First-principles data

optB88-vdW//rev-vdW-DF2 gives SiH2Cl2 adsorbed on Ru/Si-terminated CsCl-type RuSi(110) (remark: the same calculation in rev-vdW-DF2 missed its lab check; some starts fell apart, so it may be short-lived) an adsorption energy (negative values indicate binding) of -1.51 eV and an E_form (ref. HCl(g), SiH₄(g), H₂(g)) of -3.16 eV.

rev-vdW-DF2//r²SCAN+rVV10 gives B₂H₆ on pristine cubic (bixbyite) In₂O₃(111) (undissociated, 0.56 molecules/nm²) (remark: not checked against measurements; at best metastable, as a reacted form is lower in r2SCAN+rVV10) an E_ads (negative for stable adsorption) of -0.47 eV.

RPBE//rev-vdW-DF2 predicts that CH₃C(O)CHCCH₂/PtSi(011), Si-terminated, axes b < a < c (remark: the same calculation in rev-vdW-DF2 missed its lab check) has an adsorption energy (negative values indicate binding) of -2.27 eV and an E_form (ref. CH₄(g), H₂O(g), H₂(g)) of 5.49 eV.

RPBE gives NH₂ on the bare RuAl(110) surface (undissociated, 1.00 molecules/nm²) (remark: the same calculation in r2SCAN+rVV10 missed its lab check) an E_ads (negative for stable adsorption) of -2.63 eV.